tetragonal Al₂LaPd₄ [#139] by LDA → D(E) averaged from about 0.2 eV below to about 0.2 eV above EF 0.468 states/eV per atom
CrB-type ScSi [Cmcm], +2% biaxial strain in the (100) plane by rSCAN → D(E) averaged from about 0.2 eV below to about 0.2 eV above EF 0.514 states/eV per atom, avg. Fermi velocity vF 4.472 10⁵ m/s
TiZrCN [R3m], -2.4% uniaxial strain along [1-100] by HSE06 → D(E) averaged from about 0.2 eV below to about 0.2 eV above EF 0.240 states/eV per atom, avg. Fermi velocity vF 8.191 10⁵ m/s
zincblende cobalt mononitride, +1% biaxial strain parallel to (110) by r²SCAN → D(E) averaged from about 0.2 eV below to about 0.2 eV above EF 0.722 states/eV per atom, avg. Fermi velocity vF 4.961 10⁵ m/s, strain-induced change in total energy 1.524 meV per atom, half-trace of the in-plane stress tensor (compression negative) 2.809 GPa